Simulation summary

low quartz (silicon(IV) oxide), interstitial boron atom, charge +2, spin 1/2, about C1 symmetry, nucleus: O with 2 Si at 1.59 to 1.63 Å, 2.67 Å from the atom with the most spin / HSE06 (remark: this charge is never the stable one) / PAW-sphere p spin population of the atom 0.034 electrons